{"compound": "Si0.5Ge0.5(100)-(2×1), with one H on each dimer atom, then modified (added O: 3.3 per nm²)", "system": "recoil ejection of SiH from the surface, kick along the outward normal to the group SiH as a whole, which has 1 Si-Ge and 2 Si-O bonds to the surface and whose Si lies 1.36 Å below the highest atom, 1.22 nm² cell at 0 K", "method": "HSE06 on r2SCAN geometries", "remark": "not checked against measurements", "unrelaxed binding energy of SiH (cost of removal as a neutral unit, all atoms fixed) [eV]": 11.23}
{"compound": "amorphous indium gallium oxide with an atomic In:Ga ratio of 1:5", "system": "O atom (bonded to 1 In and 2 Ga; 3.68 Å from the defect) at an O vacancy (charge 0; the missing O was bonded to 3 Ga; nearest metals Ga at 1.5 Å, Ga at 2.0 Å, Ga at 2.1 Å, In at 3.5 Å and Ga at 3.7 Å)", "method": "DFT-r2SCAN", "remark": "such values missed their lab check; a learned potential made the glass", "¹⁷O NMR quadrupolar coupling parameter C_Q [MHz]": 5.36, "electric field gradient asymmetry parameter": 0.14}